## 2H-tungsten disulfide (P63/mmc, no. 194), nearest-neighbor Ta_W–H_i pair, 2H, measured lattice constants, charge state 0, point group C2v
RPBE results
mean separation of the defect's hydrogen atom from 2 neighbouring tungsten atoms: 1.837 Å

## 2H-WSe2 (P63/mmc), Ta on W's site next to interstitial H, 2H polytype, at the measured lattice, charge 0, C2v symmetry
PBEsol results
mean separation of the defect's hydrogen atom from 2 neighbouring tungsten atoms: 1.896 Å